With DFT-r2SCAN, we obtain for the point defect Ag_B in cubic BN in F-43m, #216 a Bader charge of the Ag atom (defect charge -2) of 0.51 e.